Calculated properties

* TaMgCa₂O₆ (space group P2₁/c, #14): r2SCAN plasma frequency 0.62 eV, Fermi velocity vF (rms) 0.61 ×10⁵ m/s, resistivity–mean free path product (ρλ) 87.4 ×10⁻¹⁶ Ω m², min. plasma freq. 0.54 eV, ħω_p (max) 0.70 eV, ρλ product along the best axis 70.9 ×10⁻¹⁶ Ω m²
* AlMgLiH₆ (space group P4₂nm, #102): r²SCAN shifted to the HSE06 gap threshold energy for direct absorption of 1 per micrometer 5.44 eV, calculated absorption onset relative to the band gap 0.68 eV, threshold energy for direct absorption of 10 per micrometer 5.70 eV, coefficient of direct absorption for 589 nm light 0.00 per μm, maximum theoretical PV efficiency for a 0.5-micrometer-thick absorber (direct absorption only) 0.0 %
* Pd7SnAs2Te2 (space group I4/mmm): r2SCAN D(EF) 0.32 per eV per atom
* Ni12AlGe3 (space group P4/mmm): r2SCAN volume per atom 11.0 Å3/atom